Calculated properties

When the reaction AsH3(g) + CH3* → AsH2* + CH4(g) (exchange with a surface group; the molecule's H atom bonds to the surface group's C atom, and the rest of the molecule stays on the surface) at a surface In atom on InP(111)A-2×2, otherwise clean (co-adsorbed H on an adjacent P, slab supercell with 1.80 nm² surface area per side) is calculated with RPBE//r2SCAN+rVV10 (remark: not checked against measurements), the adsorption energy prior to reaction, negative for binding is 0.00 eV, the reaction energy ΔE, separated reactants → separated products is -1.09 eV, the product-complex energy relative to the separated reactants (products adsorbed, not yet desorbed) is -0.99 eV and the energy required to desorb the gaseous product is -0.10 eV.
We ran HISS on Co on La's site in hexagonal La2O3 in P-3m1 (net spin 3 μB at charge -1 and 2 μB at charge -2, in a metastable form at charge -2) (remark: it has rearranged away from the named sites; such values missed their lab check) and found that its vertical optical ionization energy, electron to the conduction band, initial charge state -2 is 2.79 eV.
We ran r²SCAN on an O atom (bonded to 2 In and 1 Ga; 3.33 Å from the defect) at an O vacancy (charge +2; the missing O was bonded to 1 In and 2 Ga; nearest metals Ga at 1.7 Å, Ga at 1.8 Å, In at 2.1 Å, Ga at 2.9 Å and Ga at 3.2 Å) in amorphous In-Ga oxide (In:Ga = 1:1) (remark: not checked against measurements; a learned potential made the glass; includes a lasting rearrangement of the glass; without the cell's charged background, about 0.2 eV higher per unit of positive charge; with the core hole its sign may differ) and found that its O 1s XPS binding energy shift (initial-state approximation) referenced to the mean of all O sites in the defect-free film is -0.01 eV and its initial-state ΔBE(O 1s) vs. the same atom without the defect is 0.10 eV.
We ran r2SCAN+rVV10//rev-vdW-DF2 on surface decomposition of Ir(CH2CHCH)* to Ir* + CH2CHCH* over Ir(100) (remark: this method puts whole depositions too far uphill) and found that its reaction energy for separately adsorbed reactants and products is -0.15 eV.
When the gas-phase ligand metathesis of allyldicarbonyl(cyclopentadienyl)molybdenum with SiH(CH3)3 giving dicarbonyl(cyclopentadienyl)hydridomolybdenum and Si(CH2CHCH2)(CH3)3 is calculated with ωB97M-V//ωB97X-D3(BJ) (remark: not checked against measurements), the activation enthalpy at 298 K relative to the separated reactants on the singlet surface is 166.0 kJ/mol.
When interstitial Cu in wurtzite ZnO in P63mc (charge +1) is calculated with HSE06 (partly with r2SCAN force constants) + T-matrix (remark: not checked against measurements; the defect's scattering is probably a little low; a charged defect's resonance can depend on the cell's size), the lowest frequency of resonant phonon scattering, identified from phase shifts, sharp or broad is 2.0 THz.
When an ordered monolayer of the amine C6H7N (R-NH2 → RNH2*, R = phenyl) on unfunctionalized GaN(10-10) (packing density 2.43 molecules/nm², 2 per supercell) is calculated with rev-vdW-DF2 (remark: not checked against measurements; protons moved, so the layer isn't quite the equation's product), the reaction energy per molecule relative to the uncoated surface and gas-phase molecules (negative = favorable) is -2.50 eV and the area-normalized reaction energy with respect to the uncoated substrate and the vapor (negative values favorable) is -6.1 eV/nm².
When an F atom (bonded to Si of the surface) of reacted XeF2 (split into Xe (with no bond to the surface), CH3F (with CH3 from the slab, with no bond to the surface) and F (on Si)) on CH3/Si(111) (1 ML, atop) (coverage 0.87 × 10¹⁴ cm⁻²) is calculated with r2SCAN+rVV10 (remark: other products may be lower), the d(F–Si_surf) is 1.64 angstrom and the z coordinate relative to the highest non-hydrogen atom of the slab without adsorbate is -0.4 angstrom.
We ran r2SCAN+rVV10 on the etch step Cl(g) → Cl (on its neighbour Si), with none of the surface's bonds parted (the first reaction of Cl• near the Ge-Si back bond of (*Si)2(*SiCl)GeCl) on Si0.5Ge0.5(100)-(2×1), with one Cl on each dimer atom (near the site: one Si atom starts bonded to Si at 2.35, Ge at 2.38, Ge at 2.40, Ge at 2.40 Å, 1.22 nm² cell) (remark: not checked against measurements; one random arrangement of the alloy; without the halogen atom's spin-orbit coupling) and found that its pre-reaction adsorption energy, negative for a bound state is -0.31 eV.
We ran r²SCAN on an N dangling bond (backed by two Si) with added CH3 near the interface of Si4O5N2 on Si(001) (distance from interface 2 into the amorphous Si4O5N2: 4.5 Å) (remark: one site in one model; shallow levels aren't counted; a lower structure may be missing) and found that its stable charge state throughout the Si band gap is 0.00 e.
When the Nb-F pair (Nb_Hf–F_i) in baddeleyite-type hafnium oxide (charge -2, spin 1, about C1 symmetry, nucleus: F with 3 Hf at 2.19 to 2.40 Å and 5 O at 2.28 to 2.51 Å, part of the defect, 3.26 Å from the atom with the most spin) is calculated with HSE06 (remark: in a test radical the isotropic part was over 25% off the all-electron value), the ¹⁹F isotropic hyperfine interaction A_iso is 1.35 MHz and the anisotropic hf coupling A_aniso of ¹⁹F (A∥ = A_iso + 2A_aniso) is 2.92 MHz.
We ran harmonic transition-state theory on optB88-vdW//rev-vdW-DF2 on the reaction MoH* + H* → Mo* + H2* on Mo/Si-terminated tetragonal MoSi2(110) (remark: the same calculation in rev-vdW-DF2 missed its lab check on barriers) and found that its log10(kf/s⁻¹) at 200 °C, per site at unit coverages is 8.4, its log10(kf/s⁻¹) at 300 °C, per site at unit coverages is 9.2, its log10(kf/s⁻¹) at 400 °C, per site at unit coverages is 9.8 and its log10 of the reverse rate coefficient in s⁻¹ per surface site at 300 °C, for unit coverages of the reacting species is 11.4.
When ZrO2 (polar orthorhombic Pca2₁) doped with Ho on 6.25% of the cation sublattice and charge-balanced by vacancies on 1.56% of O sites (all stresses relaxed to zero, one SQS model Zr30Ho2O63, homogeneous (not domain-wall) switching with polar and spacer layers swapped) is calculated with HSE06 on r2SCAN+rVV10 geometries (remark: 4f levels left out), the calculated energy gap (at the transition state) is 5.12 eV.
When Al on Zr's site next to Y on Hf's site in HfZrO4 in Pc (polar orthorhombic phase, Hf and Zr in alternate (001) planes, charge -1, spin 1/2, about C1 symmetry, nucleus: O with 1 Al at 1.92 Å, 1 Zr at 2.40 Å and 1 Y at 2.43 Å, with the most spin) is calculated with DD-PBE0 on HSE06 geometries (remark: this charge is never the stable one), the ¹⁷O Fermi contact term is -45.0 MHz, the ¹⁷O anisotropic hfi parameter (A∥ − a)/2 is -121 MHz, the eQV_zz/h at the ¹⁷O nucleus is -13.2 MHz and the spin-up minus spin-down electron count in the atom's Voronoi cell is 0.797 electrons.
When the reaction SiH3N(CH3)2* → SiH2N(CH3)2* + H* on Si-terminated PtSi(011) (axes b < a < c) precovered with 3.8 PF3 per nm² (lateral cell area: 1.58 nm²) is calculated with harmonic transition-state theory on r2SCAN+rVV10//rev-vdW-DF2 (remark: the same calculation in rev-vdW-DF2 missed its lab check on clean surfaces' barriers; counts from the reactant's rearranged layer; any barrier to entering the layer is left out; may be too fast, as any rise to the separated fragments isn't counted), the log10(sr) at 300 °C, with sr the reactive sticking coefficient without blocking by the layer is -0.2.
We ran r²SCAN on nitrogen interstitial close to the SiO2/Si3N4 interface (3.1 Å into the amorphous Si3N4 from interface 1, bonded to 1 N + 2 Si at charge +1, bonded to 3 Si at charge -3, Fermi level at the VBM of amorphous Si3N4, against N2 molecules) (remark: one site in one model; not checked against measurements) and found that its ΔEf, charge state +1 is 1.21 eV, its ΔEf, charge state 0 is 1.46 eV, its ΔEf, charge state -1 is 2.36 eV, its ΔEf, charge state -2 is 4.82 eV and its ΔEf, charge state -3 is 7.36 eV.
We ran r2SCAN with semicore states on an O atom (bonded to 2 In and 2 Zn at 1.97 to 2.27 Å) in amorphous In-Zn mixed oxide with a molar In-to-Zn ratio of 1:1 (defect-free, melt-quenched sample 6) (remark: such values missed their lab check; a learned potential made the glass) and found that its ¹⁷O quadrupole coupling C_Q (eQV_zz/h) is 3.89 MHz.
When a surface Si atom (bonded to H and 3 N; 0.2 Å below the adsorbate-free surface's top heavy atom; one of 2 alike) beside reacted Si2H6 (split into SiH2 (on N and Si), H (on Si) and SiH3 (on N and Si)) on bare β-Si3N4 (0001) surface (coverage 0.67 × 10¹⁴ cm⁻²) is calculated with r2SCAN+rVV10 (remark: the surface is metastable, as it has a lower form; other products may be lower), the Si–H bond length is 1.46 angstrom, the Si-N bond length (min) is 1.73 angstrom and the longest Si–N bond length is 1.81 angstrom.
We ran r2SCAN with half a core hole on an O atom (of a hydroxyl; neighbours Ga at 1.86 Å (which has 5 O), Ga at 1.94 Å (5 O); H at 0.997 Å; 1.0 Å from the defect) at interstitial H (charge +1; as a hydroxyl; nearest metals Ga at 2.3 Å, Ga at 2.3 Å, Ga at 2.5 Å, Ga at 3.3 Å and Ga at 3.3 Å) in amorphous Ga-Zn mixed oxide with a molar Ga-to-Zn ratio of 5:1 (1 eV smearing, energy calibration from the experimental ZnO peak position) (remark: such values missed their lab check; a learned potential made the glass) and found that its O K-edge absorption onset at a cross section of 0.25 Mb is 534.36 eV, its O K-edge XAS centroid (528–548 eV) is 540.96 eV, its energy of the 1st of 3 peaks in the oxygen K-edge X-ray absorption spectrum is 536.1 eV, its O K-edge absorption peak energy (2nd of 3 peaks) is 542.2 eV and its O K-edge absorption peak energy (3rd of 3 peaks) is 546.3 eV.
We ran r2SCAN ΔSCF on an In atom (neighbours O at 2.08, 2.10, 2.16 and 2.20 Å; H at 1.88 Å; nearest metal In at 3.23 Å; 1.88 Å from the defect) at an O vacancy holding one H (charge +1; as H on metal; the missing O was bonded to 3 In; nearest metals In at 2.1 Å, In at 2.2 Å, In at 2.3 Å, In at 3.1 Å and In at 3.2 Å) in In2O3 in the amorphous state (remark: not checked against measurements; a learned potential made the glass; without the cell's charged background, about 0.2 eV higher per unit of positive charge) and found that its ΔBE(In 3d) relative to the In mean in the defect-free film is 0.06 eV.
We ran ωB97M-V//ωB97X-D3(BJ) on the gas-phase silylation Ni(tmeda)Cl2 + SiH4 → Ni(tmeda)(SiH3)Cl + HCl (tmeda: tetramethylethylenediamine) and found that its Eckart-barrier tunnelling transmission coefficient at 100 °C for the highest saddle point along the triplet reaction path is 1, its Eckart-barrier tunnelling transmission coefficient at 200 °C for the highest saddle point along the triplet reaction path is 1, its Eckart-barrier tunnelling transmission coefficient at 300 °C for the highest saddle point along the triplet reaction path is 1 and its Eckart-barrier tunnelling transmission coefficient at 400 °C for the highest saddle point along the triplet reaction path is 1.
We ran r²SCAN on an O atom (bonded to 2 In and 2 Zn; 3.35 Å from the defect) at an O vacancy (charge 0; the missing O was bonded to 2 In and 2 Zn; nearest metals Zn at 1.7 Å, In at 2.1 Å, In at 2.1 Å, Zn at 2.7 Å and Zn at 3.3 Å) in amorphous In-Zn mixed oxide with a molar In-to-Zn ratio of 1:2 (remark: not checked against measurements; a learned potential made the glass; it may ionize in a larger cell; with the core hole its sign may differ) and found that its O 1s XPS binding energy shift (initial-state approximation) referenced to the mean of all O sites in the defect-free film is 0.03 eV and its initial-state ΔBE(O 1s) vs. the same atom without the defect is -0.01 eV.
When the In-Mg pair (In_Ga–Mg_Ga) in β-gallium oxide in C2/m, no. 12 (charge -1, on the Ga site with 6 O at 1.94 to 2.07 Å, atom: O with 2 Ga at 1.84 to 2.01 Å, 1 Mg at 2.07 Å and 1 In at 2.17 Å, 2.1 Å from the defect) is calculated with HSE06 ΔSCF on r2SCAN geometries (remark: such values missed their lab check), the O 1s core-level shift relative to the same site in the perfect crystal is -0.72 eV and the ΔEB(O 1s) relative to the perfect-crystal O site average is -0.62 eV.
We ran ωB97M-V/SMD//B3LYP-D4 on wet-etch cleavage of the Si-C bond of SiF3-CH2NH2 by OH⁻ in water (cluster stand-in for an as-deposited or plasma-exposed low-k film) (plus 3 explicit H2O, etchant conc. 1 M, proceeding associatively on a path other than the lowest found) (remark: this method missed its lab check) and found that its maximum Gibbs energy rise from the reactants or any minimum to a later transition state at 25 °C is 130.0 kJ/mol.
We ran ωB97M(2) with measured sublimation enthalpies and rev-vdW-DF2's formation energy of the solid on the reaction CoCp(CO)2(g) + 2 SiH4(g) → CoSi2(s) + CH3CCH(g) + C2H2(g) + 2 CO(g) + 7/2 H2(g) (remark: the same calculation in ωB97M-V missed its lab check) and found that its ΔH(298 K) of reaction is 4.15 eV.
We ran PBE0-D3(BJ)//ωB97X-D3(BJ) on the gas-phase dissociative ionization e⁻ + NiH(dmamp) → Ni(dmamp)⁺ + H + 2 e⁻ (dmamp: 1-dimethylamino-2-methyl-2-propoxo) (remark: not checked against measurements) and found that its thermochemical threshold at 0 K is 9.00 eV.
We ran HSE06 on an As vacancy near the interface of pseudomorphic In0.5Al0.5As on In0.5Ga0.5As(001) (5.1 Å into the In0.5Al0.5As from interface 1, at a site bonded to 2 Al + 2 In) (remark: one site in one model; includes a wider rearrangement of the stack; this method missed its lab check) and found that its defect effective U parameter centered on charge state -1 is 0.65 eV.
When the oxidative attack of H2O2 on the Si–Si bond of Si(SiH3)(OH)2–SiH3 (a cluster representing silicon) in water ([etchant] = 1 mol/L, no additional explicit waters, single-step oxidation) is calculated with DLPNO-CCSD(T)/CBS//B3LYP-D4 plus ωB97M-V/SMD solvation (remark: this method missed its lab check), the ΔGRC relative to isolated reactants (T = 25 °C) is 22.2 kJ/mol, the Gibbs free energy of activation from the separated reactants, 2 × Si–O formed, Si–Si and O–O broken, H transferred, T = 25 °C is 114.0 kJ/mol and the Gibbs energy ΔG of the post-reactive complex relative to the reactants at infinite separation (25 °C) is -547.3 kJ/mol.
When the B-P pair (B_Si–P_Si) in hafnon (hafnium silicate) (charge +1, spin 1/2, about Cs symmetry, nucleus: Hf with 8 O at 2.09 to 2.36 Å, 2.36 Å from the atom with the most spin) is calculated with HSE06 (remark: the isotropic part lacks core polarization), the Hf-177 isotropic HFCC is -10.6 MHz and the dipolar ¹⁷⁷Hf hyperfine coupling constant T (A∥ = a_iso + 2T) is -0.51 MHz.
When Rh_Ru in Ru(10-11) (site depth 0.3 Å) is calculated with BEEF-vdW on rescaled rev-vdW-DF2 geometries (remark: the same calculation in rev-vdW-DF2 missed its lab check on pure metals), the E_sub (Rh replacing Ru, solid Rh and Ru as references) is -0.38 eV and the segregation energy E_seg with respect to the same type of site at a depth of 4.4 Å (negative if this site is favoured) is -0.37 eV.
When the Ti-N pair (Ti_Si–N_i) in 4H-silicon carbide (4H polytype, charge 0, spin 1/2, on the quasi-cubic site of Si, about Cs symmetry, nucleus: N with 1 C at 1.34 Å, 1 Si at 1.67 Å and 1 Ti at 1.92 Å, part of the defect and with the most spin) is calculated with PBEsol on HSE06 geometries (remark: the sign means little, as η is near 1), the ¹⁴N NQCC is 1.50 MHz.
We ran LC-ωPBE-D3(BJ)/SMD//B3LYP-D4 on HF2⁻-induced splitting of SiF3-OSi(OH)3 (SiO2 model cluster) at its Si–O bond under aqueous conditions (with 2 extra explicit water molecules and 1 M etchant, via an associative route) (remark: this method missed its lab check; the change with temperature is unreliable) and found that its common logarithm of the transition-state theory (TST) rate per bond per second in 1 molar etchant at 80 °C is 8.1.